- ZrMo3C2N2 in C2/m, (010) surface, 7.4 Å film: DFT (r2SCAN) surface energy 2.66 J/m2
- Cs2PdTe2 in Immm, (010) surface, 8.2 Å film: SevenNet-0 (machine-learned potential) surface energy 0.17 J/m2
- MgCd2Te3 in Cmc21, (110) surface, 9.0 Å film: DFT-PBEsol surface energy 0.27 J/m2
- Pd7Mn3 in C2/m, No. 12, (100) facet, 20.3 Å film: DFT-PBEsol (remark: not the ground state) surface energy 1.88 J/m2